{"compound": "amorphous InGaZnO4 with 6.9 OH per nm²", "system": "Cl atom (in Cl3Si; bonded to Si; one of 3 alike) of reacted SiCl4 (split into Cl3Si (on O) and Cl (on Ga)), coverage 0.86 per nm²", "method": "r2SCAN ΔSCF on r2SCAN+rVV10 geometries", "remark": "its lab check passed, but had no case like this; one small patch, and a learned potential made the glass; the surface is metastable, as it has a lower form; other products may be lower", "binding energy Eb of the chlorine 2p3/2 level with respect to the vacuum level of the surface without adsorbates (calibrated to one measured line) [eV]": 205.23}
{"compound": "bare, unpassivated NiSi(010) (space group No. 62, Pnma setting, b shortest)", "system": "Cl atom (in Cl3Ti; bonded to Ti, and to Ni of the surface) of reacted TiCl4 (split into Cl3Ti (on Ni and Si) and Cl (on Si)), adsorbed at a surface density of 0.89 × 10¹⁴ per cm²", "method": "r2SCAN ΔSCF on r2SCAN+rVV10 geometries", "remark": "its lab check passed, but had no case like this; the thin slab distorts; the surface is metastable, as it has a lower form; other products may be lower", "EB(Cl 2p3/2) (EF = 0, calibrated to one experimental line) [eV]": 198.45}
{"compound": "clean RuAl(110)", "system": "Cl atom (bonded to Si; one of 2 alike) of intact adsorbed Si2Cl6, adsorbed at a surface density of 1.00 × 10¹⁴ per cm²", "method": "RPBE ΔSCF on r2SCAN+rVV10 geometries", "remark": "its lab check passed, but had no case like this; at best metastable, as a reacted form is lower; a charge-transfer final state, so the main line may lie higher", "EB(Cl 2p3/2) (EF = 0, calibrated to one experimental line) [eV]": 200.42}
{"compound": "dried a-SiO2 with strained, exposed Si atoms and 1.4 free OH groups per nm²", "system": "Cl atom (bonded to Si of the surface) of reacted HfCl4 (split into Cl3Hf (on O) and Cl (on Si)), adsorbed at a surface density of 0.69 × 10¹⁴ per cm²", "method": "HSE06 ΔSCF on r2SCAN+rVV10 geometries", "remark": "its lab check passed, but had no case like this; one small patch, and a learned potential made the glass; the surface is metastable, as it has a lower form; other products may be lower", "binding energy Eb of the chlorine 2p3/2 level with respect to the vacuum level of the surface without adsorbates (calibrated to one measured line) [eV]": 206.02}
{"compound": "bare Ir(111)", "system": "Cl atom (in Cl4Ta; bonded to Ta) of the adsorbed product of the step TaCl5 → TaCl4* + Cl*, coverage 0.98 per nm²", "method": "RPBE ΔSCF on r2SCAN+rVV10 geometries", "remark": "its lab check passed, but had no case like this; the product may have lower forms", "EB(Cl 2p3/2) (EF = 0, calibrated to one experimental line) [eV]": 198.52}
{"compound": "clean (110) surface of molybdenum", "system": "Cl atom (bonded to 3 Mo of the surface; one of 2 alike) of reacted TaCl5 (split into Cl3Ta (on Mo) and 2 × Cl (on Mo)), adsorbed at a surface density of 0.89 × 10¹⁴ per cm²", "method": "r2SCAN ΔSCF on r2SCAN+rVV10 geometries", "remark": "its lab check passed, but had no case like this; other products may be lower", "EB(Cl 2p3/2) (EF = 0, calibrated to one experimental line) [eV]": 199.43}
{"compound": "clean (0001) surface of ruthenium", "system": "Cl atom (bonded to Ta, and to 2 Ru of the surface; one of 2 alike) of intact adsorbed TaCl5, adsorbed at a surface density of 0.99 × 10¹⁴ per cm²", "method": "r2SCAN ΔSCF on r2SCAN+rVV10 geometries", "remark": "its lab check passed, but had no case like this", "EB(Cl 2p3/2) (EF = 0, calibrated to one experimental line) [eV]": 198.94}
{"compound": "(111)-oriented CoSi2 with a bare surface ending in the atomic planes Si, Co, Si", "system": "Cl atom (in Cl3Ti; bonded to Ti, and to Si of the surface; one of 2 alike) of reacted TiCl4 (split into Cl3Ti (on Co and Si) and Cl (on Co and Si)), adsorbed at a surface density of 0.91 × 10¹⁴ per cm²", "method": "PBEsol ΔSCF on r2SCAN+rVV10 geometries", "remark": "its lab check passed, but had no case like this; other products may be lower", "EB(Cl 2p3/2) (EF = 0, calibrated to one experimental line) [eV]": 198.77}
{"compound": "hydroxylated α-Al2O3(0001) (15.3 bridging OH/nm²)", "system": "Cl atom (in Cl3Ti; bonded to Ti; accepting an H bond from O; Cl-Ti 2.27 Å; one of 2 alike) of the adsorbed product of the step O-H* + TiCl4 → O-TiCl3* + HCl, adsorbed at a surface density of 0.73 × 10¹⁴ per cm²", "method": "r2SCAN ΔSCF on r2SCAN+rVV10 geometries", "remark": "its lab check passed, but had no case like this; the product may have lower forms", "binding energy Eb of the chlorine 2p3/2 level with respect to the vacuum level of the surface without adsorbates (calibrated to one measured line) [eV]": 202.61}
{"compound": "bare Si(100), with buckled dimers (p(2×2))", "system": "Cl atom (in Cl4Ta; bonded to Ta, and to Si of the surface) of reacted TaCl5 (split into Cl4Ta (on Si) and Cl (on Si)), coverage 0.85 per nm²", "method": "PBEsol ΔSCF on r2SCAN+rVV10 geometries", "remark": "its lab check passed, but had no case like this; other products may be lower", "binding energy Eb of the chlorine 2p3/2 level with respect to the vacuum level of the surface without adsorbates (calibrated to one measured line) [eV]": 204.54}
{"compound": "HfO2(-111) (monoclinic, hydroxylated, 2.3 terminal OH nm⁻² + 2.3 bridging OH nm⁻²)", "system": "Cl atom (in Cl3MoO; bonded to Mo, and to Hf of the surface; Cl-Mo 2.56 Å, Cl-surface Hf 2.62 Å) of the adsorbed product of the step O-H* + MoOCl4 → O-MoOCl3* + HCl, adsorbed at a surface density of 0.76 × 10¹⁴ per cm²", "method": "r2SCAN ΔSCF on r2SCAN+rVV10 geometries", "remark": "its lab check passed, but had no case like this; the product may have lower forms", "binding energy Eb of the chlorine 2p3/2 level with respect to the vacuum level of the surface without adsorbates (calibrated to one measured line) [eV]": 203.53}
{"compound": "a-Si3N4 with 4.3 NH2/nm² and 4.3 NH/nm²", "system": "Cl atom (bonded to B; one of 3 alike) of intact adsorbed BCl3, adsorbed at a surface density of 0.86 × 10¹⁴ per cm²", "method": "PBEsol ΔSCF on r2SCAN+rVV10 geometries", "remark": "its lab check passed, but had no case like this; one small patch, and a learned potential made the glass; the surface is metastable, as it has a lower form", "binding energy Eb of the chlorine 2p3/2 level with respect to the vacuum level of the surface without adsorbates (calibrated to one measured line) [eV]": 202.89}
{"compound": "clean (111) surface of rhodium", "system": "Cl atom (in AlCl2; bonded to Al) of reacted AlCl3 (split into AlCl2 (on Rh) and Cl (on Rh)), adsorbed at a surface density of 1.01 × 10¹⁴ per cm²", "method": "PBEsol ΔSCF on r2SCAN+rVV10 geometries", "remark": "its lab check passed, but had no case like this; other products may be lower", "EB(Cl 2p3/2) (EF = 0, calibrated to one experimental line) [eV]": 198.42}
{"compound": "bare TiSi2 (001) substrate (C54 phase)", "system": "Cl atom (bonded to H, and to Ti of the surface) of intact adsorbed HCl, adsorbed at a surface density of 0.64 × 10¹⁴ per cm²", "method": "r2SCAN ΔSCF on r2SCAN+rVV10 geometries", "remark": "its lab check passed, but had no case like this; the thin slab distorts; the surface is metastable, as it has a lower form; at best metastable, as a reacted form is lower", "EB(Cl 2p3/2) (EF = 0, calibrated to one experimental line) [eV]": 201.16}
{"compound": "Si0.5Ge0.5(100)-(2×1):H with one H per dimer atom", "system": "Cl atom (bonded to Si of the surface) of reacted GeCl4 (split into Cl3Ge (on Ge) and Cl (on Si)), adsorbed at a surface density of 0.82 × 10¹⁴ per cm²", "method": "HSE06 ΔSCF on r2SCAN+rVV10 geometries", "remark": "its lab check passed, but had no case like this; one random arrangement of the alloy; other products may be lower", "binding energy Eb of the chlorine 2p3/2 level with respect to the vacuum level of the surface without adsorbates (calibrated to one measured line) [eV]": 203.79}
{"compound": "ZnO(0001) (wurtzite, hydroxylated, 5.6 bridging OH/nm²)", "system": "Cl atom (bonded to Zn of the surface; accepting an H bond from O) of reacted SiCl4 (split into Cl3Si (on O) and Cl (on Zn)), adsorbed at a surface density of 0.92 × 10¹⁴ per cm²", "method": "r2SCAN ΔSCF on r2SCAN+rVV10 geometries", "remark": "its lab check passed, but had no case like this; the slab has an unscreened polarization field; the slab's own field lowers the top's lines by roughly 0.2 eV against the substrate's; other products may be lower", "binding energy Eb of the chlorine 2p3/2 level with respect to the vacuum level of the surface without adsorbates (calibrated to one measured line) [eV]": 201.27}